First-principles data

[DFT (r2SCAN)] Ti4GaC3 in P63/mmc: formation energy = -0.99 eV atom⁻¹
[SevenNet-l3i5 (machine-learned potential)] Fe₃Ni₄Ta₂ in C2/m: B_0 = 161 GPa
[DFT-PBEsol] Au₃Cu₇ in C2/m, +1.2% uniaxial strain parallel to [100]: mean atomic volume = 13.2 Å3/atom
[DFT (r2SCAN)] Al₂Ru in Fddd, (001) plane strained biaxially by +2%, remaining dimensions unchanged: mean nearest-neighbour (NN) spacing = 2.581 Å, min. Ru–1NN distance = 2.581 Å, maximum distance from Ru to its first-shell neighbors = 2.780 Å